DFT results

Task: estimate the rev-vdW-DF2//r2SCAN+rVV10 result for the reaction Ru(chd)(CO)3 → Ru(CO)3* + chd* (Ru(chd)(CO)3 = tricarbonyl(1,3-cyclohexadiene)ruthenium) at a full inhibitor layer of pyridine (bound by pyridine → C5H4N* + ½ H2; 4.7 per nm²), less one molecule per cell, on clean (111) surface of copper (simulation cell cross-section 1.48 nm²) (remark: not checked against measurements; from a constrained structure, not a true saddle; the inhibitors move aside, over an unknown barrier).
Answer: transition-state energy relative to the separated reactants 2.37 eV, surface reaction barrier starting from the adsorbed state 2.94 eV and inhibitor-induced shift in transition-state energy (inhibited minus uninhibited surface, each at its best site) 2.89 eV